half-Heusler PtTiGe / PBEsol (remark: doubtful) / direction-averaged optical dielectric constant 19.17 / isotropically averaged refractive index n(λ → ∞) 4.378
RhMoZr2 [P4/mmm, tetragonal] / HISS / density of states N(E) averaged over approximately EF ± 0.2 eV 0.649 states/eV per atom / Fermi velocity averaged over the Fermi surface 4.145 10⁵ m/s
MoZr2Si6 [C222, orthorhombic] / PBEsol / Debye temperature (elastic) 628.8 K
AlGa2InO6 [R-3, rhombohedral] / MACE-MPA-0 (machine-learned potential) / elastic modulus C44 57.33 GPa / Voigt-Reuss-Hill Poisson ratio ν_VRH 0.279 / longitudinal wave velocity of the polycrystalline aggregate 6.821 km/s / shear sound speed (polycrystalline) 3.775 km/s / Debye temperature (elastic) 566.3 K
LiAuNb [Cmme, orthorhombic] / HSE06 / atomic volume 16.9 Å3/atom
LiAg2In3O6 [C2/m] / AM05 / reciprocal of the direction-averaged inverse hole effective mass 1.568 m_e
Zn2HgCdTe4 [Cm, monoclinic] / PBEsol / computed energy gap 0.39 eV
NbZrGe2Sb2 [P4mm, tetragonal] / PBEsol / computed energy gap 0.00 eV